Sr5N2S2 (C2/m), (010) surface, 9.7 Å film by HSE06 → calculated band gap 1.5 eV
intermetallic Y₄Sc₃(101) slab (I4/mmm, no. 139), 13.6 Å thick film by HSE06 → calculated band gap 0.0 eV
ZrNbNiP (zirconium niobium nickel phosphide) (P2₁/m, no. 11), (010) surface, 7.1 Å thick film by HISS → calculated band gap 0.0 eV
Fe4GaAl5 (P4/mmm), (110) surface, 8.2 Å film by HSE12 → calculated band gap 0.0 eV
LaY₂In₃Se₆ (lanthanum yttrium indium selenide) (C2/m, no. 12) by HSE06 → calculated band gap 1.5 eV
Zr₃InC (zirconium indium carbide) (C2/m, no. 12), (110) surface, 8.4 Å thick film by PBEsol → calculated band gap 0.0 eV
WAlO₄ (tungsten aluminum oxide) (P2₁/c, no. 14), (001) surface, 10.0 Å thick film by HSE06 (remark: doubtful) → calculated band gap 0.3 eV
Ni₆Zn₂Ge (nickel zinc germanide), (101̄0)-oriented film, thickness ≈ 12 Å, indices referred to the ordered cell, Pt substituted for the outermost Ni by PBEsol → calculated band gap 0.0 eV
OsAlO₄ (osmium aluminum oxide) (P2₁/c, no. 14) by WC → calculated band gap 0.0 eV
CsNaPH (P3m1) by HSE06 → calculated band gap 1.9 eV
Cs₂K₂HgSb₂ (cesium potassium mercury antimonide) (R3̄m, no. 166) by HSE06 → calculated band gap 1.3 eV
Ag2CdSnS2Se2 (P1) by TPSSh → calculated band gap 0.7 eV
AuSbTe (C2/m, no. 12) by HSE06 (remark: doubtful: it relaxed to a cell whose proportions differ from the given one's by over 8%) → calculated band gap 0.0 eV
BaZnO2 (Pna21) by HSE12 → calculated band gap 4.2 eV
BaVS₃ (barium vanadium sulfide) (Cmc2₁, no. 36), (010) surface, 17.1 Å thick film by HSEsol → calculated band gap 0.0 eV
KSnH (Ama2), (100) surface, 7.0 Å film by sX-LDA → calculated band gap 1.1 eV
intermetallic CaLaZn(100) slab (I4mm, no. 107), 5.4 Å thick film by r2SCAN → calculated band gap 0.0 eV
intermetallic Ca₅In (P1̄, no. 2) by HSE06 → calculated band gap 0.0 eV
NbFeNiGa (I-4m2), (100) surface, 5.8 Å film by HSE06 → calculated band gap 0.0 eV
intermetallic PtAu(100) slab (Cmmm, no. 65), 5.6 Å thick film by EV93 → calculated band gap 0.0 eV [experiment: bulk Au0.5Pt0.5 (alloy): band gap = 0 eV (metallic, no gap)]
Hf4Te3SeH4I4 (R3m) by GW (G0W0@PBEsol) → calculated band gap 2.2 eV
intermetallic Sc₃Ir₂Co (Cmmm, no. 65) by r2SCAN → calculated band gap 0.0 eV
intermetallic ZrTi₂V₆Mn₃ (Immm, no. 71) by HSE06 → calculated band gap 0.0 eV
SnGe₄SSe₄(112̄0) slab (R3m, no. 160), 7.9 Å thick film by HISS → calculated band gap 1.6 eV
intermetallic Zr₂CrZn(110) slab (P4/mmm, no. 123), 9.2 Å thick film by PBEsol → calculated band gap 0.0 eV
pyrite-type PbO₂ by WC → calculated band gap 0.0 eV [experiment: PbO2 (β, P42/mnm): optical gap = 1.7 eV]
Ti2Ag (I4/mmm) by HSEsol → calculated band gap 0.0 eV
intermetallic ScHfSn(100) slab (P4/nmm, no. 129), 10.5 Å thick film by HISS → calculated band gap 0.0 eV
Li₂Pb₂S₃ (lithium lead sulfide) (C2/m, no. 12) by DD-r²SCANH+SOC → calculated band gap 1.5 eV
PdSnSe2 (R-3m), (11-20) surface, 3.9 Å film by HSE06 → calculated band gap 0.0 eV
intermetallic Pd₁₃Ni₂ (P1̄, no. 2) by v2-sregTM → calculated band gap 0.0 eV
Mg₄W₃TeO₁₆ (C2, no. 5) by r2SCAN → calculated band gap 3.5 eV